Computed values

AlMe2(OiPr) adsorbed on fluorinated monoclinic HfO2(-111), with 18.3 F per nm² (coverage 0.76 per nm², intact) was studied in r²SCAN+rVV10 (remark: the surface is metastable, as it has a lower form; a bond of the surface opens), where its shortest interfacial C-Hf bond, adsorbate C to substrate Hf equals 2.85 Å, its shortest interfacial O-Hf bond, adsorbate O to substrate Hf equals 2.03 Å, its shortest interfacial Al-F bond, adsorbate Al to substrate F equals 1.83 Å, its largest Al-O bond length change upon adsorption equals 0.230 Å, its largest C-O bond length change upon adsorption equals 0.056 Å and its largest Al-C bond length change upon adsorption equals -0.014 Å.